Calculations on a substitutional Tc impurity at the Al site (Tc<sub>Al</sub>) in sapphire (alumina) (charge -1, spin 1/2, about C3 symmetry, nucleus: Tc with 6 O at 2.07 to 2.10 Å, part of the defect and with the most spin) with PBEsol on HSE06 geometries (remark: transition-metal guests' couplings missed their lab check; the orbital term is left out, and may be large) yield a ⁹⁹Tc Fermi-contact hyperfine constant of -216 MHz and a technetium-99 anisotropic hyperfine coupling b (A∥ = a + 2b) of 124 MHz.